PBEsol on rescaled r²SCAN geometries predicts that a free-standing 0.75 nm diameter [111] nanowire of Al [Fm-3m] (19 atoms per unit cell) (remark: this method missed its lab check on elements' work functions) has a work function of 4.14 eV. r²SCAN+rVV10 gives epitaxial Re strained to the in-plane lattice of Pd(100) (3 ML coverage) (remark: the slab's magnetism may be an artefact) a work function of 4.79 eV, a d_min(first layer–Pd_sub) of 2.71 angstrom, a net Bader charge per atom of the first layer of 0.23 e, a surface-layer spin moment per atom, magnitude, from Hirshfeld analysis of 0.00 μB and a surface-layer d-band centre with respect to the Fermi level of -0.79 eV. rev-vdW-DF2 predicts that Cu(111) slab with a C2H5 adsorbate layer (slab area 0.9 × 10⁻¹⁴ cm² per cell) has a work function Φ at 7.8 nm⁻² of 3.97 eV, an average QTAIM (Bader) charge per adsorbate at 7.8 nm⁻² of -0.27 e, a work function Φ at 8.9 nm⁻² of 4.17 eV, an average QTAIM (Bader) charge per adsorbate at 8.9 nm⁻² of -0.25 e, a work function Φ at 10.0 nm⁻² of 4.05 eV and an average QTAIM (Bader) charge per adsorbate at 10.0 nm⁻² of -0.27 e. rev-vdW-DF2 predicts that Rh(111) slab with a NH3 adsorbate layer (slab area 1.01 × 10⁻¹⁴ cm² per cell) has a work function Φ at 1.0 nm⁻² of 4.49 eV, an average QTAIM (Bader) charge per adsorbate at 1.0 nm⁻² of 0.19 e, a work function Φ at 2.0 nm⁻² of 3.75 eV, an average QTAIM (Bader) charge per adsorbate at 2.0 nm⁻² of 0.16 e, a work function Φ at 3.0 nm⁻² of 3.20 eV and an average QTAIM (Bader) charge per adsorbate at 3.0 nm⁻² of 0.13 e.